Computed values

| formula | system | functional | remark | result |
|---|---|---|---|---|
| amorphous indium gallium zinc oxide with an atomic ratio of In:Ga:Zn = 3:1:1 | nearest metal to an H on metal at interstitial H (charge -1) | r2SCAN ΔSCF | not checked against measurements; a learned potential made the glass; some sites include a lasting rearrangement of the glass; most sites probably have a lower form | 1σ spread of the Zn 2p core-level binding-energy shift over 4 sites where that atom is Zn 0.24 eV |
| amorphous indium gallium zinc oxide with an atomic ratio of In:Ga:Zn = 1:3:6 | metal atom (of those within 4 Å) whose 1s level changes most at interstitial H (charge +1) | LAK ΔSCF on r2SCAN geometries | not checked against measurements; a learned potential made the glass; some sites aren't minima in HSE06; some sites include a lasting rearrangement of the glass | 1σ spread of the Zn 2p core-level binding-energy shift over 10 sites where that atom is Zn 0.41 eV |
| a-InGaZnO4 obtained at a quenching rate of 270 K ps⁻¹ | nearest metal to an H on metal at an O vacancy holding one H (charge -1; with two electrons trapped on metals) | HSE06 ΔSCF on r2SCAN geometries | not checked against measurements; a learned potential made the glass; most sites may ionize in a larger cell; most sites include a lasting rearrangement of the glass; most sites are probably less stable than at charge +1 | 1σ spread of the Zn 2p core-level binding-energy shift over 7 sites where that atom is Zn 0.23 eV |
| amorphous In-Ga-Zn oxide (In:Ga:Zn = 5:1:3) | metal atom (of those within 4 Å) whose 1s level changes most at an O vacancy (charge +2) | LAK ΔSCF on r2SCAN geometries | not checked against measurements; a learned potential made the glass; most sites include a lasting rearrangement of the glass | 1σ spread of the Zn 2p core-level binding-energy shift over 6 sites where that atom is Zn 0.46 eV |